Task: estimate the r2SCAN meta-GGA result for YAgOTe (space group No. 129).
Answer: E_f -2.04 eV/atom

Q: What does r2SCAN meta-GGA give for Na5WSbS8 (space group No. 82)?
A: The E_f is -0.96 eV/atom.

Task: estimate the r2SCAN+U+rVV10 result for NiNb2O6 (space group Pbcn).
Answer: E_f -2.63 eV/atom

Task: estimate the r2SCAN meta-GGA result for BaAg2GeSeS3 (space group No. 8).
Answer: E_f -0.91 eV/atom

Q: What does DFT (PBEsol) give for trilithium vanadate (space group No. 121)?
A: The E_f is -2.39 eV/atom.

Task: estimate the r2SCAN meta-GGA result for Mn2Pd (space group No. 71).
Answer: E_f -0.35 eV/atom

Q: What does r2SCAN+rVV10 give for Al7Sb2Te8 (space group No. 1)?
A: The E_f is -0.43 eV/atom.

Q: What does r2SCAN+U give for Al7VO12 (space group No. 146)?
A: The E_f is -3.27 eV/atom.

Task: estimate the r2SCAN+rVV10 result for CsLi4AlAs2S (space group Ibam).
Answer: E_f -1.02 eV/atom

Q: What does r2SCANh give for Mg8Be8PbSn15P32 (space group No. 1)?
A: The E_f is -0.31 eV/atom.

Task: estimate the r2SCAN meta-GGA result for Na4BeGaGe4O12(OH) (space group P1).
Answer: E_f -1.95 eV/atom

Task: estimate the r2SCAN meta-GGA result for BeGaAlSiN4 (space group No. 82).
Answer: E_f -1.24 eV/atom